The (0001) facet of α-quartz silicon(IV) oxide (space group P3121) (9.2 Å film) was studied in RPBE, where its ionization energy equals 8.27 eV. As measured, SiO2 (amorphous) has an ionisation energy of 9.4 eV.
The (010) facet of brookite (titanium(IV) oxide) (9.3 Å film) was studied in HSEsol, where its computed band gap equals 4.06 eV. Experimentally, bulk TiO2 (brookite, Pbca) has a band gap of 3.2 eV (direct).